Q: What does r2SCAN+SOC give for BaCaN12 [Pm] (remark: doubtful: the cell and its end members may not have kept one structure)?
A: The energy of mixing from BaN6 and CaN6 in the P21/m structure is 21.20 meV/atom.